Task: estimate the PBEsol result for Cd1 Se4 Te1 Zn4 (space group R3m) (at 1.5 GPa).
Answer: frequency of the lowest Γ-point optical mode (negative values denote imaginary frequencies) 22.34 cm^-1

Q: What does PBEsol+D3(BJ) give for Be6S5O (space group P31m) (+1.6% biaxial strain in the (0001) plane)?
A: The frequency of the lowest Γ-point optical mode (negative values denote imaginary frequencies) is 170.5 cm^-1, the direction-averaged optical dielectric constant is 5.343, the long-wavelength refractive index n<sub>∞</sub> averaged over polarisation directions is 2.312 and the birefringence (n<sub>e</sub> − n<sub>o</sub>) is 0.022.

Task: estimate the r2SCAN+D3(BJ) result for AgRbK2OI2 (space group I4mm).
Answer: frequency of the lowest Γ-point optical mode (negative values denote imaginary frequencies) 20.23 cm^-1, direction-averaged optical dielectric constant 3.216, long-wavelength refractive index n<sub>∞</sub> averaged over polarisation directions 1.793 and birefringence (n<sub>e</sub> − n<sub>o</sub>) 0.095

Task: estimate the r²SCAN result for Ga2 N4 Sn1 Zn1 (space group I-42m).
Answer: frequency of the lowest Γ-point optical mode (negative values denote imaginary frequencies) 165.3 cm^-1